When delafossite copper indium oxide (space group R-3m) is calculated with SOGGA, the frequency of the lowest Γ-point optical mode (negative values denote imaginary frequencies) is 124.3 1/cm.

We ran PBEsol on SnAg<sub>5</sub> (space group R32) (+3.6% biaxial strain in the (10-10) plane) (remark: without LO-TO splitting) and found that its highest optical phonon frequency at Γ is 144 1/cm.

We ran HSE06 on HfTi<sub>3</sub>C<sub>3</sub>N (space group Amm2) and found that its calculated bandgap energy is 0.0 eV.

We ran GFN1-xTB (tight binding) on ordered Sn<sub>0.125</sub>Si<sub>0.875</sub> (space group I-42m) (-3% biaxial strain in the (001) plane) and found that its E<sub>strained</sub> − E<sub>unstrained</sub> is 16.81 meV per atom and its mean in-plane stress σ<sub>∥</sub> (positive = tensile) is -4.039 GPa.